Simulation summary

* amorphous Ga-Zn-O with Ga:Zn = 5:1, O atom (of a hydroxyl; neighbours Zn at 1.95 Å (which has 5 O), Ga at 1.96 Å (5 O); H at 0.969 Å; 0.97 Å from the defect) at interstitial H (charge -1; as a hydroxyl; nearest metals Zn at 2.4 Å, Ga at 2.4 Å, Ga at 2.9 Å, Ga at 3.1 Å and Ga at 3.6 Å): LAK ΔSCF on r2SCAN geometries (remark: a learned potential made the glass; metals trap two of the electrons, and in HSE06 such forms are almost never as stable as charge +1; includes a lasting rearrangement of the glass; without the cell's charged background, about 0.2 eV higher per unit of positive charge) ΔE_B(O 1s) with respect to the pristine-film O average 0.46 eV
* tetragonal Au3SrGe [P4/nmm], r2SCAN-relaxed structure: r2SCAN areal ballistic conductance for transport normal to the (001) plane 0.557 ×10¹⁵ S/m², areal ballistic conductance for transport normal to the (100) plane 0.494 ×10¹⁵ S/m², areal ballistic conductance for transport normal to the (110) plane 0.428 ×10¹⁵ S/m², areal ballistic conductance for transport normal to the (101) plane 0.574 ×10¹⁵ S/m², areal ballistic conductance for transport normal to the (111) plane 0.537 ×10¹⁵ S/m²